Calculated properties

| Compound | Symmetry | Case | Functional | Remark | Result |
|---|---|---|---|---|---|
| HCl-modified wurtzite ZnO(101̄0) (3.0 molecules/nm² adsorbed on the clean surface) | - | 1.34 nm² cell | HSE06//r²SCAN+rVV10 | - | change in vacuum level on surface modification, aligned to the potential in the slab interior 0.82 eV |
| a-In–Ga–Zn–O with cation ratio In:Ga:Zn = 5:1:6 | - | O atom (bonded to 2 In and 1 Zn; to 1 In and 2 Zn without the defect; 2.61 Å from the defect) at interstitial H (charge -1; as H on metal; nearest metals Zn at 1.7 Å, Zn at 1.7 Å, Zn at 1.8 Å, In at 2.9 Å and Zn at 3.3 Å) | r²SCAN | such values missed their lab check; a learned potential made the glass; usually not the lowest form at this charge; includes a lasting rearrangement of the glass | C_Q(¹⁷O) 3.43 MHz; electric field gradient asymmetry parameter 0.48 |
| the third transition state in the aqueous cleavage of the Si-O bond of SiF3-OH by H3PO4 | - | 3 further explicit waters, etchant at 1 mol/L, associative path; at this point: H transfer | ωB97M-V/SMD//B3LYP-D4 | - | WBI of the Si–O bond to the leaving group 0.51; q_IAO(central Si) 1.97 e; IAO charge on the leaving O -0.79 e |
| C₂H₄ on the silicon-terminated (021) surface of C49-phase TiSi₂ (lattice parameters a < c < b) | - | - | rev-vdW-DF2 | - | ΔE_ZPE upon adsorption 0.05 eV; net atoms-in-molecules (AIM) charge of the adsorbate -1.15 e; ΔΦ upon adsorption (1 adsorbate per 1.36 nm²) -0.41 eV; highest unscaled harmonic adsorbate frequency ω_max 2972 cm-1 |
| gaseous Ti(CH2SiMe3)Cl3 | - | name: trichloro(trimethylsilylmethyl)titanium | ωB97M-V//ωB97X-D3(BJ) | the ion is at best metastable | energy change on structural relaxation of the cation after vertical ionization -0.74 eV |
| wurtzite AlN with Sc on 33.3% of the cation sites, with the dopants filling whole columns along c | - | stress-free, Al32Sc16N48 cell, lowest unconstrained path found for polarization reversal in 48 formula units | r²SCAN+rVV10 | - | transition-state cell volume normalized per cation site 23.28 Å3; lattice parameter ratio c/a of the transition-state structure 1.519; calculated bandgap (at the transition state) 3.07 eV |
| gaseous tetraethoxozirconium (Zr(OEt)4) | - | Zr atom (bonded to 4 O), isolated molecule | PBEsol ΔSCF on r²SCAN+rVV10 geometries | its lab check passed, but lacked some of these elements; its calibration, in a metal, may not carry over; less sure for a transition metal in a compound | Zr 3d5/2 BE (vs. E_vac, one-point calibration to experiment) 186.39 eV |
| 4H-SiC | P63mc | Mo on C's site, 4H polytype, hexagonal (h) C site, charge +2, Mo relaxed off the site, like an interstitial beside a vacancy | HSE06 | from a small supercell, whose images affect the defect strongly | shortest Mo–Si distance among the neighbors of Mo and of its initial site 2.18 Å; stretching constant k(Mo–Si) for the nearest Si among atoms neighboring Mo or its starting site 20.7 eV/Å²; distance r(Mo–C) to the 2 nearest C atoms adjacent to Mo or to its site before relaxation 2.22 Å; Mo–C stretching force constant for the 2 nearest C atoms among the neighbors of Mo and of its initial site 10.6 eV/Å²; molybdenum–silicon separation (2nd–3rd closest Si atoms neighbouring Mo or its initial position) 2.32 Å; k_stretch(Mo–Si) for the 2nd–3rd nearest Si neighbouring Mo or its starting site 12.3 eV/Å² |
| dissociative electron capture by gaseous GaFBr to give GaBr + F⁻ | - | - | PBE0-D3(BJ)//ωB97X-D3(BJ) | not checked against measurements | minimum energy thermochemically required for the reaction at 0 K -0.11 eV |
| aqueous conversion of [Hg(H2O)6]²⁺ (octahedral, singlet) to [Hg(H2O)5]²⁺ (trigonal bipyramidal, singlet) | - | balanced by liquid water | r²SCAN-D4/SMD//B3LYP-D4 with no outer waters | not checked against measurements | standard Gibbs energy change at 25 °C 10.8 kJ mol⁻¹ |
| CH₃C(CH)OH(ads) → CH₃C(CH)O(ads) + H(ads) on the Ir(211) surface | - | - | RPBE//rev-vdW-DF2 | the barrier may be too low, as DFT didn't follow the whole path | Ea from the adsorbed reactant 0.49 eV |
| 2H-WS₂ | - | pair made of interstitial H and N incorporated on the S sublattice, 2H polytype, at the measured lattice, charge 0, atom: S with 3 W at 2.40 to 2.42 Å, 3.1 Å from the defect | HSE06 ΔSCF on r²SCAN geometries | such values missed their lab check, which had only other elements | S 2p core-level binding energy shift from the defect-free crystal -0.04 eV |
| wurtzite AlN with substitutional Ca on 12.5% of cations, charge-compensated by N vacancies on 4.17% of the N sublattice | - | stress-free, one quasi-random Al42Ca6N46 cell | HSE06 | not checked against measurements | unit-cell dimension a 3.180 Å; cell parameter c 5.009 Å |
| biaxially strained H-covered Si(001)-(2×1), ε = −3.0% | - | reaction H* + H* → H2(g) (recombinative desorption) with one atom from each of two neighbouring top atoms that aren't dimerised (SiH-H and SiH-H), 2.22 nm² cell | ωB97M-V//r²SCAN+rVV10 with a CCSD(T) cluster correction | r2SCAN+rVV10 missed its lab check on barriers; a lower path may exist | activation energy barrier (Ea) 2.97 eV; barrier for the back reaction of the adsorbed products 2.82 eV |
| monoclinic HfO2 | P21/c | Al on Hf's site next to interstitial H, net spin 1 μB at charge -1 and 0 μB at charge -2, in a metastable form at charge -2 | HSE06 | one charge is never the lowest (negative U); one charge would lose its carrier to a band; depends on the cell's size | transition level ε(-1/-2) measured from the VBM 5.79 eV; transition level ε(-1/-2) measured down from the CBM -0.07 eV |
| amorphous In-Ga-Zn oxide (In:Ga:Zn = 1:3:6) | - | O atom (neighbours Ga at 1.87 Å (which has 4 O), Zn at 2.07 Å (4 O), Zn at 2.07 Å (4 O), In at 2.24 Å (5 O)), defect-free, quenched sample 3, 1 eV broadening, energy scale calibrated to ZnO's measured peak | r²SCAN with half a core hole | such values missed their lab check; a learned potential made the glass | O K-edge XANES onset energy at σ = 0.25 Mb 532.04 eV; normalized first moment of the O K-edge XAS spectrum over 528–548 eV 538.95 eV; oxygen K-edge absorption peak energy (1st of 3 peaks) 534.7 eV; absorption peak position E_peak at the O K edge (peak 2 of 3) 537.5 eV; O K-edge absorption peak energy (3rd of 3 peaks) 543.8 eV |
| Ru(CH3NC(CH3)NCH2)(Me-amd)(CO)2 adsorbed on Ru/Si-terminated CsCl-type RuSi(110) | - | Me-amd: N,N'-dimethylacetamidinate | rev-vdW-DF2 | some starts fell apart, so it may be short-lived | nearest surface Si distance from adsorbate Ru 2.29 Å; shortest Ru(adsorbate)–Ru(surface) bond length 2.78 Å; nearest surface Ru distance from adsorbate C 2.05 Å; nearest surface Si distance from adsorbate N 1.81 Å; nearest surface Ru distance from adsorbate N 2.16 Å; longest C–N bond in the adsorbed species 1.48 Å |
| a-In–Ga–Zn–O with cation ratio In:Ga:Zn = 3:2:1 | - | O atom (of a hydroxyl; neighbours Ga at 1.92 Å (which has 5 O), In at 2.26 Å (6 O), In at 2.54 Å (6 O); H at 1.028 Å; 1.03 Å from the defect) at interstitial H (charge -1; as a hydroxyl; nearest metals Ga at 2.3 Å, Zn at 2.5 Å, Ga at 2.6 Å, In at 2.8 Å and In at 2.8 Å) | r²SCAN ΔSCF | a learned potential made the glass; metals trap two of the electrons, and in HSE06 such forms are almost never as stable as charge +1; includes a lasting rearrangement of the glass; without the cell's charged background, about 0.2 eV higher per unit of positive charge | O 1s core-level binding energy shift relative to the O average in the defect-free film 1.27 eV |
| gaseous triplet RuH(OC6H5)(tmm)(CO)2 | - | tmm: trimethylenemethane | ωB97X-V | a species has a lower, rearranged form; a species is a high-lying triplet, not what would really form | dipole moment 3.37 D |
| interstitial Cl in amorphous In-Zn oxide (In:Zn = 1:3) | - | at a site where it rests at charge -1 as a chloride ion, with Cl bonded to Zn at 2.51 Å, Zn at 2.53 Å, In at 2.71 Å, Zn at 2.75 Å, Fermi level at the conduction band minimum, against ½Cl2 | r²SCAN | a learned potential made the glass; not checked against measurements; one site in one model | E_f (q = -1) -0.44 eV |
| α-cristobalite SiO₂(101) slab with single (Q3) silanols at a coverage of 4.9 nm⁻² | - | surface O atom (bonded to H and Si, and to Hf of the adsorbate; 0.1 Å above the adsorbate-free surface's top heavy atom) beside the adsorbed product of the step Si-O-H* + HfCl4 → Si-O-HfCl3* + HCl (earlier: SiCl4 binds at O-H and loses Cl as HCl, then H2O replaces the grafted group's Cl with OH, releasing HCl (three times)), coverage 0.61 per nm² | PBEsol ΔSCF on r²SCAN+rVV10 geometries | its lab check passed, but had no case like this; the product may have lower forms | O 1s XPS peak position on a binding-energy scale zeroed at the adsorbate-free surface's vacuum level and calibrated with one measured line 539.25 eV; O 1s binding energy shift relative to the substrate peak 1.30 eV |
| bare Mo(110) | - | MoCl5 adsorbed on a full inhibitor layer of pentanenitrile (bound by BuCN → C5H8N* + ½ H2; 2.6 per nm²), 1.54 nm² cell, gas at 10 Pa | transition-state theory on optB88-vdW//r²SCAN+rVV10 | not checked against measurements; with estimated vibrations | log10 of the equilibrium fractional coverage of the molecular (non-dissociated) precursor state at 400 °C, ignoring its reactions -0.9 |
| the reaction CH3CHO* → CH3CO* + H* on Ru(0001) | - | - | optB88-vdW//rev-vdW-DF2 | not checked against measurements | ΔE of reaction with adsorbates at infinite separation -0.51 eV |
| isolated Sn⁰–Bi⁰ atom pair | - | lowest electronic state found, the interaction energy over the bare nuclei's repulsion | scalar-relativistic r²SCAN | not checked against measurements | screening function φ(0.9 Å) 0.00870; screening function φ(1 Å) 0.00614; screening function φ(1.1 Å) 0.00431 |